Computed values

## gas-phase dissociative ionization e⁻ + CpH → C5H5 (SMILES [C]1=CCC=C1) + H⁺ + 2 e⁻, parent molecule: cyclopentadiene
CCSD(T)//ωB97X-D3(BJ) results
thermodynamic energy threshold E_thr at 0 K: 18.53 eV

## CF₃⁻ formation from gaseous B(CF₃)Cl₂ by electron-induced ion-pair dissociation, leaving BCl₂⁺
r2SCAN-D4//ωB97X-D3(BJ) results
remark: not checked against measurements
thermodynamic energy threshold E_thr at 0 K: 9.90 eV

## gas-phase negative ion formation via e⁻ + SbClBr → SbBr + Cl⁻
ωB97M-V//ωB97X-D3(BJ) results
remark: not checked against measurements
thermodynamic energy threshold E_thr at 0 K: -0.39 eV

## gas-phase negative ion formation via e⁻ + GaF₃(CO) → GaF₂(CO) + F⁻
r2SCAN-D4//ωB97X-D3(BJ) results
remark: not checked against measurements
thermodynamic energy threshold E_thr at 0 K: 2.07 eV

## dissociative ionization of gaseous RhH(PF₃) into Rh(PF₃) + H⁺ + 2 e⁻ by electron impact
ωB97M-V//ωB97X-D3(BJ) results
remark: not checked against measurements; unsure, as CCSD(T) disagrees
thermodynamic energy threshold E_thr at 0 K: 16.08 eV

## gas-phase ion-pair dissociation e⁻ + CHFI₂ → CHFI⁺ + I⁻ + e⁻
r2SCAN-D4//ωB97X-D3(BJ) results
remark: not checked against measurements
thermodynamic energy threshold E_thr at 0 K: 7.12 eV

## gas-phase dissociative electron attachment e⁻ + nBuOH → nPr + CH2OH⁻, parent molecule: 1-butanol
PBE0-D3(BJ)//ωB97X-D3(BJ) results
remark: not checked against measurements
thermodynamic energy threshold E_thr at 0 K: 3.88 eV

## gas-phase dissociative electron attachment e⁻ + toluene → CH2Ph⁻ + H
CCSD(T)//ωB97X-D3(BJ) results
remark: not checked against measurements
thermodynamic energy threshold E_thr at 0 K: 2.94 eV

## e + SiCl₃(SH) → SH + SiCl₃+ + 2e (dissociative ionization, gas phase)
ωB97M-V//ωB97X-D3(BJ) results
remark: not checked against measurements
thermodynamic energy threshold E_thr at 0 K: 11.61 eV

## gas-phase dissociative ionization e⁻ + SiEtCl3 → SiCl3 + C2H5⁺ + 2 e⁻
r2SCAN-D4//ωB97X-D3(BJ) results
remark: not checked against measurements
thermodynamic energy threshold E_thr at 0 K: 11.78 eV

## gas-phase dissociative electron attachment e⁻ + TiCl3(OEt) → TiCl2(OEt)⁻ + Cl
PBE0-D3(BJ)//ωB97X-D3(BJ) results
remark: not checked against measurements
thermodynamic energy threshold E_thr at 0 K: 2.67 eV

## gas-phase dissociative electron attachment e⁻ + HfCpF3 → HfF3 + Cp⁻
ωB97M-V//ωB97X-D3(BJ) results
remark: not checked against measurements
thermodynamic energy threshold E_thr at 0 K: 2.65 eV

## dissociative ionization of gaseous AlFCl into AlF + Cl⁺ + 2 e⁻ by electron impact
B2GP-PLYP-D3(BJ)//ωB97X-D3(BJ) results
remark: not checked against measurements
thermodynamic energy threshold E_thr at 0 K: 15.78 eV

## gas-phase dissociative ionization e⁻ + RhCp(CO)(OH2) → RhCp(CO) + H2O⁺ + 2 e⁻
ωB97M-V//ωB97X-D3(BJ) results
remark: not checked against measurements; a ground state's spin is unsure
thermodynamic energy threshold E_thr at 0 K: 13.21 eV

## gas-phase dissociative electron attachment e⁻ + AlMe3(AsH3) → AlMe2(AsH3)⁻ + CH3
r2SCAN-D4//ωB97X-D3(BJ) results
remark: not checked against measurements
thermodynamic energy threshold E_thr at 0 K: 2.56 eV

## the gas-phase dissociative electron attachment e⁻ + CoBr(CO) → Co(CO) + Br⁻
PBE0-D3(BJ)//ωB97X-D3(BJ) results
remark: not checked against measurements
thermodynamic energy threshold E_thr at 0 K: 0.94 eV